Calculated properties

* Ruddlesden-Popper Sr3Ti2O7 with 2 Pb for Sr in 2 formula units, lowest arrangement found, stress-free, space group P-1: PBEsol (remark: not checked against measurements) lowest Γ-point optical phonon frequency (24-atom cell, no LO-TO splitting) 56 cm-1, ω_max(Γ) (optical modes, 24-atom cell, no LO-TO splitting) 803 cm-1
* rutile TiO2/SnO2 (100) superlattice, stacking: 5/1 cation planes, applied stress: none, space group: P2: PBEsol (remark: not checked against measurements; the rutile cell can't hold a distortion that may lower it) lowest Γ-point optical phonon frequency (36-atom cell, no LO-TO splitting) 66 cm-1, ω_max(Γ) (optical modes, 36-atom cell, no LO-TO splitting) 793 cm-1